* transition state of the gas-phase reaction MoO2Br2 + SiF(OSiH3)3 → MoO(OSi(OSiH3)3)Br2F, singlet path; second reactant: a molecular model of a fluoride; surface modeled: silica: ωB97X-D3(BJ) r_Si–F (breaking bond) 1.77 angstrom, bond order (Mayer) of the Si–F bond undergoing cleavage 0.68, interatomic distance R(Mo-F) of the incipient bond 2.27 angstrom, Mo–F Mayer bond order (forming bond) 0.23, interatomic distance R(Si-O) of the incipient bond 1.93 angstrom, Si–O Mayer bond order (forming bond) 0.58
* transition state for gas-phase ligand exchange between MoF6 and SiH2Cl2 to give MoClF5 and SiH2ClF, reaction path with spin multiplicity 1: ωB97X-D3(BJ) interatomic distance R(Si-F) of the incipient bond 1.79 angstrom, Si–F Mayer bond order (forming bond) 0.60
* first transition state in the aqueous cleavage of the Si-F bond of Si(SiH3)3-F (a cluster model of silicon after a halogen's etch) by OH⁻, 4 further explicit waters, etchant at 1 mol/L, associative path; at this point: Si-O forms and H transfer: B3LYP-D4/C-PCM Si(central)–F(leaving) bond length 1.696 angstrom, imaginary-mode frequency νi (magnitude) 149 cm^-1, silicon–oxygen separation along the forming bond 2.457 angstrom, bond angle between the attacking and departing groups 179 degrees
* transition state for gas-phase ligand exchange between MoF6 and Si2H6 to give MoHF5 and SiH3SiH2F, reaction path with spin multiplicity 1: ωB97X-D3(BJ) interatomic distance R(Si-F) of the incipient bond 2.00 angstrom, Si–F Mayer bond order (forming bond) 0.39
* gaseous SiFI, name: fluoroiodosilylene: ωB97X-D3(BJ) Si–F interatomic distance 1.608 angstrom, Si–I interatomic distance 2.456 angstrom, fluorine–silicon–iodine angle 100 degrees
* gaseous SiF(OMe)2, name: fluorodimethoxosilicon: ωB97X-D3(BJ) Si–F interatomic distance 1.604 angstrom, center-to-ligand Si-O separation 1.628 angstrom, smallest F–Si–O valence angle 106 degrees, maximum F–Si–O valence angle 110 degrees, O–Si–O interatomic angle 108 degrees
* transition state for gas-phase ligand exchange between WF6 and SiH2Cl2 to give WClF5 and SiH2ClF, reaction path with spin multiplicity 1: ωB97X-D3(BJ) interatomic distance R(Si-F) of the incipient bond 1.80 angstrom, Si–F Mayer bond order (forming bond) 0.60
* gaseous SiHF3: PBE0-D3(BJ) d(Si-F) 1.57 angstrom, d(Si-H) 1.46 angstrom